TbMo2SbO9 [C2/c]
functional: r²SCAN
closest Mo–O contact distance: 1.74 angstrom
closest Sb–O contact distance: 1.99 angstrom
closest Tb–O contact distance: 2.31 angstrom